First-principles data

[DFT-PBE] ScCuTe2 [P3m1], (11-20) surface, 6.4 Å film: surface energy = 0.43 J/m2
[WC] antifluorite magnesium germanide(1 1 1), 3.7 Å thick film (remark: doubtful: it includes the strain energy of another functional's geometry): surface energy = 0.69 J/m2
[DFT-PBE] Y2O3 (yttrium oxide) [R-3c, no. 167], (0001) slab, 14.9 Å thick film (remark: doubtful: it includes the strain energy of another functional's geometry): surface energy = 1.39 J/m2; vs observed: Y2O3 (cubic, Ia-3): mean surface energy 1.66 J/m² (surface enthalpy)
[DFT-PBEsol] SrAlSnH(11-20) [P3m1, no. 156], 4.5 Å thick film: surface energy = 0.82 J/m2
[DFT-PBE] CSi3 [P3m1], (11-20) surface, 8.4 Å film (remark: doubtful: it includes the strain energy of another functional's geometry): surface energy = 0.62 J/m2
[PBE+D4] wurtzite cadmium sulfide(11-20), 8.4 Å thick film (remark: doubtful: it includes the strain energy of another functional's geometry): surface energy = 0.48 J/m2
[r2SCAN+SOC] SnSi4C3Ge2(11-20) [R3m, no. 160], 5.3 Å thick film (remark: doubtful: it includes the strain energy of another functional's geometry): surface energy = 0.98 J/m2
[PET-OMAD-S (machine-learned potential)] Ga4AlAs4Sb(0 1 0) [Cm, no. 8], 8.1 Å thick film: surface energy = 0.62 J/m2
[DFT-PBEsol] Au4Ag(10-11) [R-3m, no. 166], 9.9 Å thick film: surface energy = 1.18 J/m2
[vdW-DF-cx] Cs2CdF4 [I4/mmm], (001) surface, 14.9 Å film (remark: doubtful: it includes the strain energy of another functional's geometry): surface energy = 0.22 J/m2
[RPBE] AuCuSn2(11-20) [P-3m1, no. 164], 6.3 Å thick film (remark: doubtful: it includes the strain energy of another functional's geometry): surface energy = 0.74 J/m2
[DFT-PBEsol] YTeCl(11-20) [P63mc, no. 186], 8.5 Å thick film: surface energy = 0.48 J/m2
[DFT-PBE] Ga2AlAs2Sb(11-20) [P3m1, no. 156], 4.2 Å thick film: surface energy = 0.42 J/m2
[PET-OMat-S (machine-learned potential)] Cu [Fm-3m], (001) surface, 7.1 Å film: surface energy = 1.60 J/m2; vs observed: Cu (Fm-3m): mean surface energy 1.65 J/m² (solid-vapour)
[TPSS] β-silver selenide(1 0 0), 4.5 Å thick film (remark: doubtful: it includes the strain energy of another functional's geometry): surface energy = 0.26 J/m2
[WC] TiWNi4(1 0 0) [C2/m, no. 12], 3.9 Å thick film (remark: doubtful: it includes the strain energy of another functional's geometry): surface energy = 3.26 J/m2